| Compound | Space group | System | Functional | Remark | Result |
|---|---|---|---|---|---|
| alpha-quartz GeO2 | P3121 | interstitial Al, in the growth that favours it most, with chemical potentials relative to the elements of -4.44 eV for Al | r²SCAN with HSE06 band edges | a lower state may be missing; not checked against measurements | formation energy at the VBM for charge state +2 -3.24 eV; formation energy at the VBM for charge state +1 -0.62 eV |
| 1T-hafnium(IV) sulfide | - | Sn_Hf defect, at the chemical-potential limit giving the lowest formation energy, Δμ(Sn) = -0.52 eV, Δμ(Hf) = -4.37 eV (elemental references) | r²SCAN+rVV10 with HSE06 band edges | not checked against measurements | formation energy at the VBM for charge state 0 0.51 eV; formation energy at the VBM for charge state -1 2.02 eV; formation energy at the VBM for charge state -2 3.65 eV; energy of defect formation with the Fermi level at the gap centre 0.51 eV |
| MgO (magnesium monoxide) | - | Au_i defect, best-case growth conditions for incorporation, μ_Au = 0 eV with the elemental standard state as zero | r²SCAN with HSE06 band edges | a lower state may be missing; not checked against measurements | formation energy at the VBM for charge state +1 7.38 eV; formation energy at the VBM for charge state 0 12.57 eV; formation energy at the VBM for charge state -1 17.80 eV; energy of defect formation with the Fermi level at the gap centre 10.65 eV |
| ScAl7N8 | Cm | Zn_i defect, ordered alloy, elemental reference states for all atomic chemical potentials | HSE06 | a lower state may be missing; not converged with the cell's size; not checked against measurements | formation energy at the VBM for charge state -1 11.72 eV; formation energy at the VBM for charge state -2 16.90 eV |
| ZnInGaO4 (IGZO) | R3m | Li_In defect, at the chemical-potential limit giving the lowest formation energy, Δμ(Li) = -2.91 eV, Δμ(In) = -2.98 eV (elemental references) | r²SCAN with HSE06 band edges | not checked against measurements | formation energy at the VBM for charge state +1 3.59 eV; formation energy at the VBM for charge state -2 6.40 eV; energy of defect formation with the Fermi level at the gap centre 3.38 eV |
| zincblende GeSi | - | Zr_Ge defect, at the chemical-potential limit giving the lowest formation energy, Δμ(Zr) = -1.99 eV, Δμ(Ge) = 0 eV (elemental references) | r²SCAN with HSE06 band edges | not converged with the cell's size; not checked against measurements | formation energy at the VBM for charge state +2 4.88 eV |
| cubic boron monoarsenide | - | Na_B defect, at the chemical-potential limit giving the lowest formation energy, Δμ(Na) = -1.34 eV, Δμ(B) = -0.24 eV (elemental references) | r²SCAN with HSE06 band edges | not converged with the cell's size; not checked against measurements | formation energy at the VBM for charge state 0 5.77 eV; energy of defect formation with the Fermi level at the gap centre 5.77 eV |
| Pb2ZrTiO6 (lead zirconate titanate 50/50) | R3m | Ga_Ti defect, at the chemical-potential limit giving the lowest formation energy, Δμ(Ga) = -3.57 eV, Δμ(Ti) = -8.05 eV (elemental references) | r²SCAN with HSE06 band edges | not checked against measurements | formation energy at the VBM for charge state +1 1.82 eV; formation energy at the VBM for charge state -1 1.85 eV; energy of defect formation with the Fermi level at the gap centre -0.09 eV |
| 4H-SiC | P63mc | Be on C's site, on the 2a site with 4 Si neighbours at a mean 1.89 Å, in the growth that favours it most, with chemical potentials relative to the elements of -0.13 eV for Be and -0.59 eV for C | r²SCAN with HSE06 band edges | an unsure finite-size correction; not checked against measurements | formation energy at the VBM for charge state +4 1.42 eV; formation energy at the VBM for charge state +3 2.17 eV |
| ferroelectric orthorhombic hafnium dioxide | - | As_Hf defect, at the chemical-potential limit giving the lowest formation energy, Δμ(As) = -0.67 eV, Δμ(Hf) = -8.02 eV (elemental references) | r²SCAN with HSE06 band edges | not checked against measurements | formation energy at the VBM for charge state +1 -0.84 eV; formation energy at the VBM for charge state 0 1.91 eV; formation energy at the VBM for charge state -1 3.97 eV; energy of defect formation with the Fermi level at the gap centre 0.93 eV |
| 2H-molybdenum(IV) sulfide | - | C_i defect, best-case growth conditions for incorporation, μ_C = 0 eV with the elemental standard state as zero | r²SCAN+rVV10 with HSE06 band edges | a lower state may be missing; the defect may not keep this charge in a larger cell; not checked against measurements | formation energy at the VBM for charge state +1 4.04 eV |
| β-trisilicon tetranitride | - | B_N defect, Wyckoff 2c, CN = 3 (Si), d_avg = 1.73 Å, μi = μi(elemental phase) | HSE06 | not checked against measurements | formation energy at the VBM for charge state -2 12.90 eV |
| GeSi3 | P-4m2 | K_i defect, ordered phase of the alloy, optimal growth conditions for incorporation, K chemical potential -0.58 eV relative to its elemental reference | r²SCAN with HSE06 band edges + a hydrogenic model with r²SCAN's band mass | a lower state may be missing; not checked against measurements | formation energy at the VBM for charge state 0 4.87 eV |
| zinc-blende AlP | F-43m | C on Al's site, in the growth that favours it most, with chemical potentials relative to the elements of 0 eV for C and -1.49 eV for Al | r²SCAN with HSE06 band edges | not checked against measurements | formation energy at the VBM for charge state +1 2.41 eV; formation energy at the VBM for charge state -1 6.25 eV; formation energy at the VBM for charge state -2 8.99 eV; energy of defect formation with the Fermi level at the gap centre 3.55 eV |
| ZnO (zinc monoxide) | - | As_i defect, best-case growth conditions for incorporation, μ_As = 0 eV with the elemental standard state as zero | r²SCAN with HSE06 band edges | a lower state may be missing; an unsure finite-size correction; not checked against measurements | formation energy at the VBM for charge state +3 -0.98 eV; energy of defect formation with the Fermi level at the gap centre 2.83 eV |
| AlAs (aluminium arsenide) | - | Sn_As defect, at the chemical-potential limit giving the lowest formation energy, Δμ(Sn) = 0 eV, Δμ(As) = -1.25 eV (elemental references) | r²SCAN with HSE06 band edges | the defect may not keep this charge in a larger cell; an unsure finite-size correction; not checked against measurements | formation energy at the VBM for charge state +3 1.72 eV |